We ran rev-vdW-DF2 on the reaction Si2H6* → 2 SiH3* on Ir(111) precovered with 1.9 hfac per nm² (1.61 nm² cell, hfac: hexafluoroacetylacetonate) (remark: not checked against measurements; an adsorbed state may be short-lived; only a state on top of the layer, and a chemisorbed one may have been missed; it may split as it lands; a bond is so stretched that an adsorbate may be little more than its pieces) and found that its reaction energy with each species adsorbed separately is -2.95 eV.
When the reaction Al(CH3)I2* → AlI2* + CH3* on Al-terminated D023-ZrAl3(110) is calculated with rev-vdW-DF2 (remark: this method puts whole depositions too far uphill), the reaction energy with each species adsorbed separately is 0.00 eV.
We ran RPBE//r2SCAN+rVV10 on the reaction O-H* + O-Ti(C5H5)(NMe2)2* → (O)2Ti(C5H5)(NMe2)* + HNMe2 (later ligand exchange; following O-H* + TiCp(NMe2)3 → O-Ti(C5H5)(NMe2)2* + HNMe2; the grafted Ti is bonded to one O of the surface) on amorphous SiO2 surface with 4.1 OH groups per square nanometer (slab area 1.45 nm² per cell) (remark: not checked against measurements; one patch of a glass that a learned potential made) and found that its energy of reaction including desorption of the gaseous product is -0.65 eV, its reaction energy to separated products at the most favourable site found is -0.67 eV, its reaction energy to the adsorbed products, before desorption is -0.16 eV and its desorption energy E_des of the gaseous product is -0.50 eV.
When the CH3CH2OH* → CH3CHOH* + H* step on an Rh(111) slab with 2.5 Me-amd per nm² already adsorbed (1.57 nm² cell, Me-amd: N,N'-dimethylacetamidinate) is calculated with rev-vdW-DF2 (remark: not checked against measurements), the reaction energy with each species adsorbed separately is -0.02 eV.
When the reaction Ru(cymene)(chd)* → Ru(cyclo[C(C(CH3)2)CHCHC(CH3)CHCH])(chd)* + H* on Ru(10-11) (chd: 1,3-cyclohexadiene, cymene: p-cymene) is calculated with rev-vdW-DF2 (remark: this method puts whole depositions too far uphill; an adsorbate's ring lies on the surface, and has nearly left its metal), the reaction energy with each species adsorbed separately is -3.59 eV.
When the fragmentation of adsorbed Ni(C2H5)Cl into NiCl and C2H5 adspecies on Al-terminated NiAl(100) is calculated with optB88-vdW//rev-vdW-DF2 (remark: this method puts whole depositions too far uphill), the reaction energy with each species adsorbed separately is -0.21 eV.
When the reaction Al(Cp)* → Al* + (Cp)* on Al-terminated Ni2Al3(10-11) is calculated with optB88-vdW//rev-vdW-DF2 (remark: this method puts whole depositions too far uphill), the reaction energy with each species adsorbed separately is -0.85 eV.
When Hf(NH3)Cl(ads) → HfCl(ads) + NH3(ads) on mixed-terminated (Hf/N) HfN(100) is calculated with RPBE//rev-vdW-DF2 (remark: this method puts whole depositions too far uphill), the reaction energy with each species adsorbed separately is 0.26 eV.